Simulation summary

Q: What does r²SCAN+rVV10 give for ErY3Cu4Ge4 (P-3m1) (remark: 4f moments left out)?
A: The net spin moment is 0.00 μB per atom.

Q: What does r²SCAN give for intermetallic Ti3OsIr (P4/mmm)?
A: The density ρ is 11.66 g/cc, the E_hull (compound itself excluded from the hull) is 7 meV/atom, the cohesive energy Ec is 6.64 eV per atom and the D(EF) is 0.29 per eV per atom.

Q: What does r²SCAN+U give for the calcium yttrium nickel fluoride CaYNiF7 (Pnma)?
A: The density ρ is 3.95 g/cc and the E_hull (compound itself excluded from the hull) is 68 meV/atom.

Task: estimate the r²SCAN result for ZrNbMn3Si (P-3m1).
Answer: G 108 GPa and Young's modulus 249 GPa